According to ωB97M-V//ωB97X-D3(BJ), gaseous tBuCOOH (name: pivalic acid) has a change in the cation's energy on relaxing from the neutral's geometry of -0.33 eV.
According to ωB97M-V//ωB97X-D3(BJ), gaseous SnMe3(GeH3) (name: (germyl)trimethyltin) has a change in the cation's energy on relaxing from the neutral's geometry of -0.88 eV.